r2SCAN-D4//PBE0-D3(BJ) predicts that the gas-phase reaction AlF2 → AlF + F (remark: not checked against measurements) has a bond dissociation enthalpy (BDE) at 298 K of 466.4 kJ mol⁻¹.
harmonic transition-state theory on RPBE//rev-vdW-DF2 predicts that NH3* + Cl* → NH2* + HCl* on Mo(110) predosed to 8.9 Cl per nm² (periodic surface cell of 1.12 square nanometres) (remark: the barrier may be too high, as the path starts above the reactants' lowest state; the layer rearranges into a higher form than its reference, and a lower one may exist) has a log10 of the reverse rate constant in s⁻¹ at 300 °C, per site at unit coverages of 5.0.
r2SCAN on r2SCAN+rVV10 geometries predicts that an O-site vacancy at the (100)-plane 180° domain wall in Pca2₁ orthorhombic ZrO2 (tetragonal motif maintained across the boundary, polar layers not offset, defect with charge +2 at (0.25, 0.75, 0.25) in the paraelectric parent cell, O site in 3-fold coordination, 51 Å² of boundary per defect, boundary motion via O ions shifting inside their own cation tetrahedra) (remark: not checked against measurements; depends on the cell's width) has a pristine-wall migration barrier for the same area of wall of 0.182 eV.
r2SCAN gives HfO2, tetragonal, S.G. P42/nmc, 6.25% of cation sites occupied by Si (lattice-matched to the polar phase's (001) plane under +1% biaxial strain, own minimum-energy orientation, cation disorder from a single Hf30Si2O64 SQS) (remark: not checked against measurements; the tetragonal cell is distorted, and is tetragonal only on average) a min(a_pc, b_pc, c_pc) of 5.029 Å, a b_pc (a_pc ≤ b_pc ≤ c_pc) of 5.047 Å and a maximum pseudocubic lattice parameter of 5.351 Å.
r2SCAN+rVV10 gives the band of the bend of OH bonded to Si (mixed with the Si-O stretch of OH bonded to Si; the 3rd highest in wavenumber of 4 such; 2 modes per cell) on a-SiO2 surface at a coverage of 4.1 OH/nm² (slab model with a cell area of 1.5 nm²) (remark: one small patch, and a learned potential made the glass) a band composition (share of the assigned motion) of 49 %.
HSE06 on r2SCAN+rVV10 geometries predicts that Hf0.5Zr0.5O2 in the polar orthorhombic Pca2_1 phase (lattice-matched to the polar phase's (111) plane under +3% biaxial strain, own minimum-energy orientation, cation disorder from a single Hf16Zr16O64 SQS) (remark: not checked against measurements) has an E_HOMO − E_HOMO(polar Pca2_1 film), anion-aligned of 0.00 eV and a CBO with respect to the polar Pca21 film, aligned at the anions of 0.00 eV.
LAK on r2SCAN geometries gives a Zn atom (neighbours O at 1.95, 1.95, 1.98 and 2.02 Å; nearest metal In at 2.97 Å; 3.88 Å from the defect) at interstitial H (charge +1; as a hydroxyl; nearest metals Zn at 2.3 Å, Zn at 2.6 Å, Zn at 2.6 Å, Zn at 2.7 Å and Ga at 2.8 Å) in InGaZnO4 in the amorphous phase (remark: such values missed their lab check; a learned potential made the glass; the sign means little, as η is near 1) a ⁶⁷Zn quadrupole coupling constant (C_Q) of 16.3 MHz and an asymmetry parameter η of the electric field gradient tensor of 0.93.
rev-vdW-DF2 gives the elementary step CCHCH2CCCH2CH2CO* + * → CCHCHCCCH2CH2CO* + H* on Ru(0001) (remark: not checked against measurements) a reaction energy E_rxn, non-interacting separate adsorbates of -0.21 eV.
a mean-field microkinetic model on r2SCAN+rVV10//rev-vdW-DF2 (worse than guessing on published processes) predicts that thermal ALD of Al3Ti on Al-terminated Al3Ti(110) from Ti(CH3)Cl3, then AlI3, then H2 (doses: 10 Pa for 2 s then 100 Pa for 10 s then 100 Pa for 10 s, with 5 s purges) (remark: this model missed its lab check; the model has no sink for the precursor's carbon, so any that stays limits growth; saturation is unsure, as dense layers rebuild the surface; no growth of Al3Ti, with solid TiC favoured; that may be false, as this functional puts deposition too far uphill) has a net Al deposition per ALD cycle at 200 °C of 0.00 atoms/nm², a net Ti deposition per ALD cycle at 200 °C of 0.00 atoms/nm², a net Al deposition per ALD cycle at 300 °C of 0.045 atoms/nm², a net Ti deposition per ALD cycle at 300 °C of 0.015 atoms/nm², a net Al deposition per ALD cycle at 400 °C of -0.33 atoms/nm² and a net Ti deposition per ALD cycle at 400 °C of -0.11 atoms/nm².
LDA predicts that Pca2₁ HfO2 with 3.12% Ti on the cation sites (cell and ions relaxed to zero stress, single Hf31TiO64 SQS cell) (remark: not checked against measurements) has an orientationally averaged ε_∞ of 5.24.
PBEsol predicts that Si substituting for Ni at the coincidence interface of Si-terminated NiSi2(111) with Ti-terminated TiN(111) (0.88 nm² per antisite atom, 7:12 surface unit cells, rotation angle 10.9°, misfit strains of -2.8% and -2.8% taken up by TiN) (remark: not checked against measurements; an idealized interface, with no sites tried inside the TiN) has a segregation energy at the most stable site, relative to a substitutional site in bulk NiSi2 (negative = favorable segregation) of -1.02 eV.
ωB97X-D3(BJ) predicts that gaseous RuHCl⁺ (quartet, cation of: chlorohydridoruthenium) has a net atomic charge of ruthenium in the Hirshfeld scheme of 0.89 e, a net atomic charge of hydrogen in the Hirshfeld scheme of 0.03 e, a net atomic charge of chlorine in the Hirshfeld scheme of 0.08 e, an integrated spin density on the Ru atom (Hirshfeld partitioning) of 2.58, an integrated spin density on the H atom (Hirshfeld partitioning) of -0.03 and an integrated spin density on the Cl atom (Hirshfeld partitioning) of 0.45.